Simulation summary

KRh2As2 (I4/mmm) by r²SCAN+rVV10 → formation energy -0.69 eV/atom
LuPt2B (P6222) by r2SCAN → volume 15.8 Å³/atom
tetragonal Li2CaGeO4 (lithium calcium germanate) (I-42m) by PBEsol → density 3.68 g/cm³
hexagonal LaBr (lanthanum monobromide) (P-6m2) by r²SCAN+rVV10 → formation energy -1.54 eV/atom